Simulation summary

[r²SCAN with a full core hole] amorphous In-Ga-Zn oxide (In:Ga:Zn = 5:1:3), O atom (neighbours In at 2.03 Å (which has 6 O), In at 2.08 Å (6 O), Zn at 2.11 Å (5 O), In at 2.27 Å (6 O)), defect-free, quenched sample 2, 1 eV broadening, energy scale calibrated to ZnO's measured peak (remark: not checked against measurements; a learned potential made the glass): peak cross-section of the O K-edge absorption (1st of 4 peaks) = 1.08 Mb, peak cross-section of the O K-edge absorption (2nd of 4 peaks) = 0.75 Mb, peak cross-section of the O K-edge absorption (3rd of 4 peaks) = 0.60 Mb, peak cross-section of the O K-edge absorption (4th of 4 peaks) = 0.60 Mb
[r²SCAN with half a core hole] amorphous-phase InGaZnO₄, O atom (of a hydroxyl; neighbours Zn at 1.94 Å (which has 4 O), In at 2.09 Å (5 O); H at 0.972 Å; 0.97 Å from the defect) at interstitial H (charge +1; as a hydroxyl; nearest metals In at 2.6 Å, Ga at 2.7 Å, Zn at 2.7 Å, Zn at 2.8 Å and Ga at 3.0 Å), smeared by 1 eV, energy axis anchored to the peak position measured for ZnO (remark: not checked against measurements; a learned potential made the glass): peak cross-section of the O K-edge absorption (1st of 3 peaks) = 0.79 Mb, peak cross-section of the O K-edge absorption (2nd of 3 peaks) = 0.94 Mb, peak cross-section of the O K-edge absorption (3rd of 3 peaks) = 1.02 Mb
[LAK with a full core hole on r²SCAN geometries] a-InGaZnO (In:Ga:Zn = 1:2:1), O atom (neighbours Ga at 1.84 Å (which has 4 O), In at 2.14 Å (4 O), In at 2.26 Å (5 O)), no defects, quench #2, broadening = 1 eV, energy calibrated to expt. ZnO peak (remark: not checked against measurements; a learned potential made the glass): peak cross-section of the O K-edge absorption (1st of 3 peaks) = 0.98 Mb, peak cross-section of the O K-edge absorption (2nd of 3 peaks) = 1.02 Mb, peak cross-section of the O K-edge absorption (3rd of 3 peaks) = 0.29 Mb
[r²SCAN with half a core hole] amorphous In-Ga-Zn oxide (In:Ga:Zn = 1:3:2), O atom (neighbours Ga at 1.84 Å (which has 5 O), Ga at 1.85 Å (4 O), In at 2.21 Å (5 O)), defect-free, quenched sample 2, rearranged to a lower form, 1 eV broadening, energy scale calibrated to ZnO's measured peak (remark: not checked against measurements; a learned potential made the glass): peak cross-section of the O K-edge absorption (1st of 4 peaks) = 1.00 Mb, peak cross-section of the O K-edge absorption (2nd of 4 peaks) = 1.01 Mb, peak cross-section of the O K-edge absorption (3rd of 4 peaks) = 0.83 Mb, peak cross-section of the O K-edge absorption (4th of 4 peaks) = 0.51 Mb
[r²SCAN with half a core hole] amorphous indium zinc oxide with an atomic In:Zn ratio of 1:1, O atom (neighbours Zn at 1.91 Å (which has 4 O), Zn at 1.95 Å (4 O), In at 2.09 Å (6 O)), no defects, quench #2, broadening = 1 eV, energy calibrated to expt. ZnO peak (remark: not checked against measurements; a learned potential made the glass): peak cross-section of the O K-edge absorption (1st of 4 peaks) = 0.91 Mb, peak cross-section of the O K-edge absorption (2nd of 4 peaks) = 0.81 Mb, peak cross-section of the O K-edge absorption (3rd of 4 peaks) = 0.66 Mb, peak cross-section of the O K-edge absorption (4th of 4 peaks) = 0.51 Mb
[r²SCAN with a full core hole] a-InGaZnO (In:Ga:Zn = 10:1:1), O atom (neighbours Ga at 1.88 Å (which has 4 O), In at 2.14 Å (5 O), In at 2.40 Å (6 O)), no defects, quench #4, broadening = 1 eV, energy calibrated to expt. ZnO peak (remark: not checked against measurements; a learned potential made the glass): peak cross-section of the O K-edge absorption (the only peak) = 1.17 Mb
[LAK with a full core hole on r²SCAN geometries] amorphous-phase In₂O₃, O atom (neighbours In at 2.05 Å (which has 6 O), In at 2.11 Å (6 O), In at 2.20 Å (6 O), In at 2.23 Å (6 O)), no defects, quench #4, broadening = 1 eV, energy calibrated to expt. ZnO peak (remark: not checked against measurements; a learned potential made the glass): peak cross-section of the O K-edge absorption (1st of 3 peaks) = 0.99 Mb, peak cross-section of the O K-edge absorption (2nd of 3 peaks) = 0.93 Mb, peak cross-section of the O K-edge absorption (3rd of 3 peaks) = 0.86 Mb
[r²SCAN with half a core hole] a-InGaZnO (In:Ga:Zn = 3:1:1), O atom (neighbours Ga at 1.81 Å (which has 5 O), In at 2.13 Å (6 O), In at 2.18 Å (6 O)), no defects, quench #1, broadening = 1 eV, energy calibrated to expt. ZnO peak (remark: not checked against measurements; a learned potential made the glass): peak cross-section of the O K-edge absorption (1st of 3 peaks) = 1.14 Mb, peak cross-section of the O K-edge absorption (2nd of 3 peaks) = 1.02 Mb, peak cross-section of the O K-edge absorption (3rd of 3 peaks) = 1.09 Mb
[r²SCAN with half a core hole] amorphous In-Ga-Zn oxide (In:Ga:Zn = 2:1:2), O atom (neighbours Zn at 1.85 Å (which has 4 O), Zn at 1.90 Å (4 O), In at 2.11 Å (5 O)), defect-free, quenched sample 4, 1 eV broadening, energy scale calibrated to ZnO's measured peak (remark: not checked against measurements; a learned potential made the glass): peak cross-section of the O K-edge absorption (1st of 2 peaks) = 1.14 Mb, peak cross-section of the O K-edge absorption (2nd of 2 peaks) = 0.91 Mb
[LAK with a full core hole on r²SCAN geometries] amorphous In-Ga-Zn oxide (In:Ga:Zn = 4:1:1), mean spectrum of 8 random O atoms, defect-free, quenched sample 4, 1 eV broadening, energy scale calibrated to ZnO's measured peak (remark: not checked against measurements; a learned potential made the glass): peak cross-section of the O K-edge absorption (1st of 2 peaks) = 0.92 Mb, peak cross-section of the O K-edge absorption (2nd of 2 peaks) = 0.83 Mb
[r²SCAN with half a core hole] amorphous Ga2O3, O atom (neighbours Ga at 1.76 Å (which has 4 O), Ga at 1.80 Å (4 O)), defect-free, quenched sample 3, 1 eV broadening, energy scale calibrated to ZnO's measured peak (remark: not checked against measurements; a learned potential made the glass): peak cross-section of the O K-edge absorption (1st of 3 peaks) = 1.00 Mb, peak cross-section of the O K-edge absorption (2nd of 3 peaks) = 0.96 Mb, peak cross-section of the O K-edge absorption (3rd of 3 peaks) = 0.48 Mb
[r²SCAN with a full core hole] amorphous indium gallium oxide with an atomic In:Ga ratio of 3:1, O atom (neighbours In at 2.13 Å (which has 7 O), In at 2.14 Å (5 O), In at 2.16 Å (6 O), In at 2.32 Å (6 O)), no defects, quench #1, broadening = 1 eV, energy calibrated to expt. ZnO peak (remark: not checked against measurements; a learned potential made the glass): peak cross-section of the O K-edge absorption (1st of 2 peaks) = 1.02 Mb, peak cross-section of the O K-edge absorption (2nd of 2 peaks) = 0.99 Mb
[r²SCAN with half a core hole] a-InGaZnO (In:Ga:Zn = 1:3:6), O atom (neighbours Ga at 1.83 Å (which has 4 O), Ga at 1.85 Å (4 O), Ga at 2.05 Å (6 O)), no defects, quench #3, broadening = 1 eV, energy calibrated to expt. ZnO peak (remark: not checked against measurements; a learned potential made the glass): peak cross-section of the O K-edge absorption (1st of 3 peaks) = 1.13 Mb, peak cross-section of the O K-edge absorption (2nd of 3 peaks) = 1.20 Mb, peak cross-section of the O K-edge absorption (3rd of 3 peaks) = 0.37 Mb
[r²SCAN with half a core hole] a-InGaZnO (In:Ga:Zn = 1:1:4), O atom (neighbours In at 2.15 Å (which has 6 O), In at 2.19 Å (6 O), In at 2.36 Å (6 O), Zn at 2.39 Å (5 O)), no defects, quench #4, broadening = 1 eV, energy calibrated to expt. ZnO peak (remark: not checked against measurements; a learned potential made the glass): peak cross-section of the O K-edge absorption (1st of 2 peaks) = 1.34 Mb, peak cross-section of the O K-edge absorption (2nd of 2 peaks) = 0.88 Mb
[r²SCAN with a full core hole] a-InGaZnO (In:Ga:Zn = 3:1:2), O atom (neighbours Ga at 1.95 Å (which has 5 O), In at 2.06 Å (5 O), In at 2.10 Å (6 O)), no defects, quench #1, broadening = 1 eV, energy calibrated to expt. ZnO peak (remark: not checked against measurements; a learned potential made the glass): peak cross-section of the O K-edge absorption (1st of 2 peaks) = 0.99 Mb, peak cross-section of the O K-edge absorption (2nd of 2 peaks) = 0.69 Mb
[r²SCAN with half a core hole] a-InGaZnO (In:Ga:Zn = 2:2:1), O atom (of a hydroxyl; neighbours Ga at 1.91 Å (which has 5 O), Zn at 2.08 Å (5 O); H at 0.971 Å; 0.97 Å from the defect) at interstitial H (charge +1; as a hydroxyl; nearest metals Ga at 2.4 Å, Zn at 2.5 Å, Ga at 2.5 Å, Ga at 2.8 Å and In at 2.9 Å), smeared by 1 eV, energy axis anchored to the peak position measured for ZnO (remark: not checked against measurements; a learned potential made the glass; includes a lasting rearrangement of the glass): peak cross-section of the O K-edge absorption (1st of 4 peaks) = 1.14 Mb, peak cross-section of the O K-edge absorption (2nd of 4 peaks) = 0.83 Mb, peak cross-section of the O K-edge absorption (3rd of 4 peaks) = 0.90 Mb, peak cross-section of the O K-edge absorption (4th of 4 peaks) = 0.63 Mb